Compound; System; Functional; Remark; Result
amorphous Si3N4 with 4.3 NH2 and 4.3 NH per nm²; "reaction C2F3O2* + H* → CF3COOH at a full inhibitor layer of CF3COOH (bound by CF3COOH + NH2* → C2O2F3* + NH3; 3.4 per nm²), 1.16 nm² cell"; r²SCAN+rVV10; "its edge-sharing tetrahedra may be unusually reactive; one patch of a glass that a learned potential made; the slab has a lower form"; length of the new N-Si bond in the product 1.80 Å
clean Si(111)-2×2 with adatoms; "reaction NH3(g) → NH2* + H* (dissociative adsorption; NH2 goes to the Si adatom and H to the Si rest atom) at an adatom and the nearest rest atom (bare Si and bare Si), simulation cell of area 1.54 nm²"; r²SCAN+rVV10; -; "length of the newly formed N–Si bond in the product 1.71 Å; length of the newly formed H–Si bond in the product 1.49 Å"
4H-SiC(0001) surface with each outermost Si atom capped by a single H; reaction Si-H* + aniline → Si-NHPh* + H2, supercell area of 0.98 nm²; r²SCAN+rVV10; on the hexagonally stacked one of this polytype's two terraces; length of the new N-Si bond in the product 1.74 Å